DFT results

Calculations on neutral Al on the Ge site (Al_Ge) in ScAlGe (P4/nmm, No. 129) (24-atom supercell, elemental reference states) with PBEsol yield a formation enthalpy of 0.6 eV.
Calculations on a neutral F vacancy (Vac_F) (site 1 of 2) in LiVF6 (C2/m, No. 12) (32-atom supercell, elemental reference states) with PBEsol yield a formation enthalpy of 3.0 eV.
Calculations on a neutral Se vacancy (site 4 of 7) in Zr2Sn3S3Se7 (P1) (30-atom cell, from the pure elements) with HSE06+D3(BJ) (remark: doubtful: it includes the strain energy of another functional's geometry) yield a formation enthalpy of 1.4 eV.
Calculations on a neutral Ga vacancy (V_Ga) (site 1 of 2) in Ga4Al4PAs7 (R3, No. 146) (32-atom supercell, elemental reference states) with PBEsol yield a formation enthalpy of 2.7 eV.
With r²SCAN, we obtain for a neutral Pd vacancy (V_Pd) (12-fold site) in Pd5SnGe (P4/mmm, No. 123) (28-atom supercell, elemental reference states) a formation enthalpy of 1.2 eV.
Calculations on neutral interstitial Cu (Cu_i) in Bi3SbS3Te3 (Cm, No. 8) (30-atom supercell, elemental reference states) with r²SCAN+D3(BJ) yield a formation enthalpy of 1.2 eV.
Calculations on a neutral Pt vacancy (V_Pt) (site 1 of 4) in Fe2Pt9Zn (P4/mmm, No. 123) (48-atom supercell, elemental reference states) with PBEsol yield a formation enthalpy of 1.4 eV.
Calculations on a neutral S vacancy (V_S) (site 5 of 6) in Zn7S6Se (Cm, No. 8) (28-atom supercell, elemental reference states) with r²SCAN+SOC (remark: doubtful: it includes the strain energy of another functional's geometry) yield a formation enthalpy of 4.1 eV.
Calculations on a neutral Rh-on-Ca antisite in Ca2Rh3AlSi4 (P-4m2) (30-atom cell, from the pure elements) with vdW-DF3-opt1 (remark: doubtful: it includes the strain energy of another functional's geometry) yield a formation enthalpy of 2.1 eV.
With r²SCAN+D3(BJ), we obtain for a neutral Mo vacancy (V_Mo) (site 3 of 3) in TiMo3S6Se2 (Pm, No. 6) (24-atom supercell, elemental reference states) (remark: doubtful: the cell, or its vacuum, may be too small for this result) a formation enthalpy of 6.2 eV.
Calculations on a neutral Ga vacancy (V_Ga) (site 1 of 2) in InGa2Al2P5 (Cm, No. 8) (30-atom supercell, elemental reference states) with PBEsol+D3(BJ) (remark: doubtful: it includes the strain energy of another functional's geometry) yield a formation enthalpy of 4.9 eV.
Calculations on a neutral Br-on-Sn antisite in Na2MnSnBr6 (R3) (40-atom cell, from the pure elements) with SevenNet-l3i5 (machine-learned potential) yield a formation enthalpy of 2.1 eV.